DFT results

formula  symmetry  case  functional  remark  result
AlN  F-43m  Zr_Al at the (111) intrinsic stacking fault, charge state +1  PBEsol on rescaled r2SCAN geometries (VASP)  not checked against measurements; uncertain by about 0.02 eV from the potential step across the fault  dopant segregation energy at the site closest to the fault plane, taken from the side of the polar fault with the lower dopant energy, negative values meaning segregation is favored 0.198 eV; dopant segregation energy at the most favorable site near the fault, taken from the side of the polar fault with the lower dopant energy, negative values meaning segregation is favored -0.047 eV
zinc-blende GaAs  F-43m  point defect Mo_Ga, -1 charge state, 1 × 10²⁰ defects per cm³, excluding phonon scattering by free carriers  HSE06 (partly with r2SCAN force constants) + T-matrix and Boltzmann transport  the same calculation in r2SCAN missed its lab check on dopants that give free carriers; the defect's scattering is probably a little low; the change in the bonds probably reaches beyond the atoms calculated; from a small supercell, whose images affect the defect strongly  relative decrease in lattice thermal conductivity κL at 300 K 17 %; extra thermal resistivity at T = 300 K 4.5 m K/kW
H on S's site in free-standing monolayer 1T-ZrS2  -  -  HSE06  -  favoured charge state q for EF in the middle of the gap 1 e; maximum stable charge state 1 e; lower end of the range of stable charges 0.00 e
amorphous ternary oxide containing gallium and zinc in a mole ratio of 5 to 1  -  O atom (bonded to 1 Ga and 2 Zn; 3.20 Å from the defect) at interstitial H (charge +1; as a hydroxyl; nearest metals Zn at 2.4 Å, Ga at 2.6 Å, Ga at 2.6 Å, Zn at 2.8 Å and Zn at 2.8 Å)  r²SCAN  such values missed their lab check; a learned potential made the glass  C_Q(¹⁷O) 5.23 MHz; η (EFG) 0.52
amorphous SiOCN (hydrogen content 11 at.%, cell composition Si40O40N18C10H14)  -  one CO2 molecule, at rest in the lowest-energy site of one cell, centered 2.93 Å from the nearest atom of the pristine glass, shortest contact O–H 2.40 Å  r2SCAN+rVV10  the glass is a bond-switching model; for the intact gas, which may also react with the glass  rigid-host harmonic ω_max of the guest 2400 cm⁻¹; harmonic vibrational frequency of the guest's 2nd highest mode with the glass atoms frozen 1350 cm⁻¹; harmonic vibrational frequency of the guest's 3rd highest mode with the glass atoms frozen 640 cm⁻¹; 4th highest guest harmonic frequency in the frozen-host approximation 630 cm⁻¹; 5th highest guest harmonic frequency in the frozen-host approximation 90 cm⁻¹; 6th highest guest harmonic frequency in the frozen-host approximation 70 cm⁻¹
the gas-phase dissociative ionization e⁻ + Nb(NtBu)F → NbF⁺ + NtBu + 2 e⁻  -  -  ωB97M-V//ωB97X-D3(BJ)  not checked against measurements  reaction threshold energy from thermochemistry at 0 K 12.42 eV
Si–N bond cleavage in Si(NH2)3-N(CH3)SiH3 (a cluster model of SiCN) by OH⁻ in aqueous solution  -  microsolvated by 3 extra waters, 1 mol/L etchant, associative route  ωB97M-V/SMD//B3LYP-D4  this method missed its lab check  electronic energy of the third intermediate (an adduct) with respect to the isolated reactants -20.8 kJ/mol; electronic energy of the fourth transition state relative to the separated reactants (Si-N breaks and 2 H transfers) -4.4 kJ/mol; electronic energy of the product complex relative to the isolated reactants -90.2 kJ/mol
wz-AlN:Zn,Zr with 25% Zn and 25% Zr as percentages of all cation sites  -  fully relaxed Al24Zn12Zr12N48 supercell, one special quasi-random structure  r2SCAN+rVV10  -  average effective coordination number of Al 3.9; average bond length of Al 1.901 Å; average effective coordination number of Zn 3.8; average bond length of Zn 2.038 Å; average effective coordination number of Zr 4.0; average bond length of Zr 2.074 Å
amorphous Ga-Zn oxide (Ga:Zn = 1:1)  -  Ga atom (neighbours O at 1.83, 1.84, 1.85 and 1.89 Å; nearest metal Zn at 2.98 Å; 4.67 Å from the defect) at an O vacancy (charge +1; the missing O was bonded to 1 Ga and 2 Zn; nearest metals Ga at 1.7 Å, Zn at 2.0 Å, Zn at 2.1 Å, Zn at 2.9 Å and Zn at 3.8 Å)  HSE06 on r2SCAN geometries  not checked against measurements; a learned potential made the glass; this method's Ga and In couplings were 30 to 70% too small in two measured radicals; the isotropic part lacks core polarization; this form is never the stable one in HSE06  isotropic component of the ⁶⁹Ga hyperfine coupling tensor 35.6 MHz; ⁶⁹Ga principal hyperfine coupling (smallest in magnitude) 33.2 MHz; ⁶⁹Ga hyperfine principal value (intermediate in magnitude) 33.6 MHz; ⁶⁹Ga HFC tensor principal value of greatest magnitude 40.0 MHz
Hf0.5Zr0.5O2 in space group Pca2₁ (No. 29)  -  (101) thin film under +3% epitaxial strain, equal biaxial, one Hf16Zr16O64 SQS supercell, single-domain, Cartesian 1 along the longest lattice vector of the polar cell, 3 along +P with fluorite as the zero of polarization  LDA  not checked against measurements  e31 -2.57 C/m²; e32 -1.81 C/m²; e15 -0.27 C/m²; e24 0.89 C/m²
gaseous SiMe3(NH2)⁺  -  doublet, cation of: aminotrimethylsilane  ωB97X-D3(BJ)  -  net atomic charge of silicon in the Hirshfeld scheme 0.49 e; least positive methyl ligand charge (Hirshfeld) 0.02 e; q_max (Hirshfeld, single CH3 ligand) 0.06 e; Hirshfeld charge of the amido ligand 0.40 e; Hirshfeld spin population ρ_spin(Si) 0.05; lowest Hirshfeld ligand spin population ρs(CH3) 0.01
AlMe2Cl on clean Ru(10-10)  -  not dissociated, surface concentration 1.09E14 cm-2  rev-vdW-DF2  at best metastable, as a reacted form is lower in r2SCAN+rVV10  min. d(Al–Ru), adsorbate Al to surface Ru 2.49 Å
Ni13Lu4C4  Cmmm  r²SCAN meta-GGA geometry, axes labelled b, a, c from longest to shortest  LAK + Boltzmann transport with a constant mean free path  the same calculation in r2SCAN missed its lab check  apparent carrier concentration from the magnitude of the mean Hall coefficient at 295 K 12.2 ×10²² cm⁻³; carrier Hall mobility normalised to a mean free path of 1 nm at 295 K 0.205 cm²/Vs
otherwise H-covered Si(001)-2×1  -  band of the antisymmetric deformation of SiH3 bonded to Ge (2 modes per cell) at the reacting site after the step SiH3Cl(g) → SiH3* + Cl* (at the two atoms of one dimer (bare Ge and bare Ge)), 2.4 nm² cell  GGA-PBEsol  the product may have lower forms  intensity-weighted ⟨ν̃_harm⟩ 888 cm⁻¹
α-cristobalite SiO2(101) with 4.9 single silanols per nm²  -  N atom (in Br2H2HfN; bonded to 2 H and Hf; accepting an H bond from O) of the adsorbed product of the step O-HfBr3* + NH3 → O-HfBr2(NH2)* + HBr (earlier: HfBr4 binds at O-H and loses Br as HBr), coverage 0.61 per nm²  PBEsol ΔSCF on r2SCAN+rVV10 geometries  its lab check passed, but had no case like this; the product may have lower forms  N 1s binding energy (referenced to the vacuum level of the adsorbate-free surface, calibrated to one measured line) 403.92 eV
CH3CH2CH2CH2 adsorbed on Si-terminated Mo3Si(110)  -  -  rev-vdW-DF2  -  minimum bond length from adsorbed-species carbon to surface silicon 1.93 Å; longest intra-adsorbate C-C bond length 1.53 Å
a-InGaZnO4 (cooling rate 3 K/ps)  -  Zn atom (bonded to 4 O; to 5 O without the defect; 2.32 Å from the defect) at an O vacancy (charge +2; the missing O was bonded to 1 In, 1 Ga and 2 Zn; nearest metals Zn at 2.1 Å, Zn at 2.3 Å, In at 2.5 Å, Zn at 3.0 Å and Ga at 3.1 Å)  HSE06 on r2SCAN geometries  such values missed their lab check; a learned potential made the glass; includes a lasting rearrangement of the glass  ⁶⁷Zn quadrupolar coupling constant C_Q -21.5 MHz
gas-phase dissociative electron attachment e⁻ + GeH2(NMe2) → GeH(NMe2)⁻ + H  -  -  PBE0-D3(BJ)//ωB97X-D3(BJ)  not checked against measurements  reaction threshold energy from thermochemistry at 0 K 1.38 eV
gaseous Co(acac)2  -  name: bis(acetylacetonato)cobalt  B2GP-PLYP-D3(BJ)//ωB97X-D3(BJ)  not checked against measurements  ionization energy without geometry relaxation 8.45 eV; adiabatic IE 7.84 eV
Al2Pt3Sr  P6/mmm  after r2SCAN structural relaxation  LAK  -  ρ₀λ product along a (constant mean free path approximation) 34.8 ×10⁻¹⁶ Ω m²; ρ₀λ product along c (constant mean free path approximation) 7.20 ×10⁻¹⁶ Ω m²; ρλ product (constant mean free path, from the direction-averaged conductivity) 15.3 ×10⁻¹⁶ Ω m²
a regular Zn-O bond near the interface of amorphous SiO2 on amorphous InGaZnO4  -  0.6 Å into the amorphous SiO2 from interface 1, total charge 0, reaction: Zn-O + HF → Zn-F + H-O  r2SCAN + transition-state theory with a kT/h prefactor  one path at one site in one model; not checked against measurements  common logarithm of the forward rate coefficient in s⁻¹, with zero-point correction, at 125 °C -1.6; common logarithm of the forward rate coefficient in s⁻¹, with zero-point correction, at 400 °C 4.6
HfO2  Pca21  H_i–F_O, charge 0, at a 3-fold site of O, C1 symmetry, local vibrational mode: the highest of 3  PBEsol at r2SCAN's lattice  -  vibrational frequency in the harmonic approximation 1554 cm⁻¹
AlRu  Pm-3m  under uniaxial tension along [110], all other stress components relaxed  r²SCAN  run without spin, though a magnetic state lies lower at the highest stress; past the first instability in r2SCAN  transverse strain perpendicular to the loading direction and to [001] at 32.5% tensile strain -4.1 %
a-HfO2-coated a-In2O3  -  model's 13 O atoms bonded to two Hf and one In in the amorphous HfO2 in a stack  PBEsol on HSE06 geometries  atoms' shifts narrowly missed their lab check; one small model of the interface; includes this model's interface dipole  average initial-state oxygen 1s core-level binding energy shift with respect to the mean line position within the amorphous In2O3 -0.41 eV; lowest value of the initial-state O 1s core-level shift (CLS) with the mean line inside the a-In2O3 layer taken as zero -0.87 eV; max initial-state ΔEB(O 1s) relative to the average EB inside the amorphous In2O3 -0.03 eV